Cu [Fm-3m], V-O pair (V on Cu's site and interstitial O), 108-site supercell by RPBE on rescaled r2SCAN geometries (remark: not checked against measurements; only an order of magnitude, with no vibrational entropy) → common logarithm of the equilibrium pair formation constant at 100 °C (pairs over the product of unbound solutes, each normalised per host atom, at infinite dilution) 15.2, common logarithm of the equilibrium pair formation constant at 400 °C (pairs over the product of unbound solutes, each normalised per host atom, at infinite dilution) 8.8